Compound & Symmetry & System & Theory & Remark & a_iso(⁷³Ge) [MHz] & ⁷³Ge dipolar hyperfine constant T (A∥ = a_iso + 2T) [MHz] \\
\hline
diamond-cubic germanium & Fd-3m, cubic & H at an interstitial site complexed with a substitutional Si impurity, at the measured lattice, charge 0, spin 1/2, about C3v symmetry, nucleus: Ge with 4 Ge at 2.43 to 2.45 Å, 6.65 Å from the atom with the most spin, mean of 3 alike & PBEsol on HSE06 geometries & this charge is never the stable one; probably depends on the cell's size; the isotropic part lacks core polarization & -10.2 & 0.08 \\